Calculated properties

When N2H4 on F/Mo(110) at an F precoverage of 7.1 atoms/nm² (1.12 nm² of surface per periodic cell) is calculated with rev-vdW-DF2 (remark: the layer rearranges into a higher form than its reference, and a lower one may exist), the nearest surface Mo distance from adsorbate N is 2.27 Å, the internal N-H bond length of the adsorbate is 1.03 Å and the r(N–N) within the adsorbate is 1.47 Å.